DFT results

tetragonal In8AgCuAu2 (space group I4/mmm, no. 139); DFT (PBEsol); K0 69 GPa
monoclinic WZrO4 (space group Pc, no. 7); DFT-LDA (remark: doubtful: it includes the strain energy of another functional's geometry); formation enthalpy -3.09 eV per atom
orthorhombic ScLu3Se3O4 (space group Amm2, no. 38); DFT (PBEsol); K0 100 GPa
trigonal Pb2SnSSe2 (space group P-3m1, no. 164); HSE06 hybrid DFT (remark: doubtful: it includes the strain energy of another functional's geometry); formation enthalpy -0.51 eV per atom